Calculated properties

Formula	Space group	Theory	Remark	Heat of formation [eV/atom]
Ti₄C₂AsSe	#187	MACE-MPA-0 (machine-learned potential)	-	-1.0
AgAlSiO4	I-4	DFT (PBEsol)	-	-2.3
K2NaP	P63/mmc	BLYP+D3(BJ)	-	-0.6
Fe₄PtPdNi₂	#65	r2SCAN+rVV10	-	-0.2
Fe₅RhCu₂	#139	r2SCAN meta-GGA	doubtful: it includes the strain energy of another functional's geometry	0.1
BaSr2PdO5	Immm	r2SCAN meta-GGA	-	-2.3
ScTi2Fe3	P4/mmm	SevenNet-l3i5 (machine-learned potential)	-	-0.4
TaW₆Nb	#123	DFT (PBEsol)	-	-0.1
Pb2CdSnSe2S2	Pm	PET-MAD-S 1.6 (machine-learned potential)	-	-0.6
Au₆Si	#123	HSE06 hybrid DFT	-	0.0
Ca₂Ti₂O₅	#123	LAK	-	-3.2
Cs₂LiRhF₆	#225	HSE06 hybrid DFT	-	-2.5